Simulation summary

Within r2SCAN meta-GGA, a (010) slab of AgCuAu2Sn2 in No. 67 (6.6 Å thick layer) (remark: doubtful) is found to have a work function of 4.44 eV.